Simulation summary

When Rh5Pd3Mo (Imm2) is calculated with rev-vdW-DF2 (remark: doubtful: it includes the strain energy of another functional's geometry), the ΔE_mix vs. I4/mmm MoPd8 and I4/mmm MoRh8 is 40.01 meV/atom.